Computed values

Calculations on Zr6C2N [P-31m] with r2SCAN meta-GGA yield an absorptive part of the interband relative permittivity at 0.5 eV of 26, an absorptive part of the interband relative permittivity at 0.75 eV of 24, an absorptive part of the interband relative permittivity at 1 eV of 25, an absorptive part of the interband relative permittivity at 1.25 eV of 17, an absorptive part of the interband relative permittivity at 1.5 eV of 15 and an absorptive part of the interband relative permittivity at 2 eV of 13.
Calculations on Y2ZnSi3 [Imm2] with r2SCAN meta-GGA yield an interband ε2 averaged over 800–2500 nm of 39.